Crystal & Space group & Theory & V/N [Å3/atom] \\
\hline
TlMnO(OH)$_3$ & C2 & r2SCAN+U+rVV10 & 10.9 \\